DFT results

amorphous oxide with a metal composition of In:Ga:Zn = 3:2:1, O atom (bonded to 2 In and 1 Ga; 2.81 Å from the defect) at interstitial H (charge -1; as a hydroxyl; nearest metals Ga at 2.5 Å, In at 2.7 Å, In at 2.9 Å, In at 2.9 Å and In at 3.0 Å)
functional: r2SCAN
remark: not checked against measurements; a learned potential made the glass; it may ionize in a larger cell; metals trap two of the electrons, and in HSE06 such forms are almost never as stable as charge +1; includes a lasting rearrangement of the glass; without the cell's charged background, about 0.2 eV higher per unit of positive charge; with the core hole its sign may differ
O 1s binding energy shift in the initial-state approximation, relative to the O mean in the pristine film: 0.13 eV
ΔE_B(O 1s, initial state) with respect to the same site in the defect-free cell: 0.08 eV